Computed values

[r2SCAN with independent particles and HSE06's gap] Sr2PtO4 (Pbca), gap: HSE06, wavelength: 589, thickness: 500: variation of the optical absorption onset with polarisation = 0.55 eV, optical absorption coefficient α at 589 nm = 0.09 per μm, photovoltaic efficiency limit for an absorber thickness of 500 nm = 13.5 %, high-frequency dielectric constant ε_∞ in the independent-particle approximation = 5.68
[r2SCAN+rVV10] BaAcAgTe3 (Pnma): volume = 36 Å³ per atom
[r²SCAN] CuAlO2 (P41212): heat of formation = -2.1 eV atom⁻¹
[r²SCAN] AcRh (Pnma): degree of elongation of the equilibrium particle shape = 1.08, equilibrium crystal shape (ECS) flatness = 1.08, surface area fraction of the dominant form on the equilibrium crystal shape = 35 %, mean surface energy of the equilibrium morphology = 0.86 J/m², E_f of a 5 nm nanoparticle = -0.491 eV atom⁻¹, particle sphericity from the Wulff construction = 0.92